Q: What does DFT-PBEsol give for Al5RhTi2 [No. 12]?
A: The E_f is -0.40 eV atom⁻¹.

Task: estimate the DFT (LDA) result for ScFeO3 [P4mm] (remark: doubtful: it includes the strain energy of another functional's geometry).
Answer: E_f -2.50 eV atom⁻¹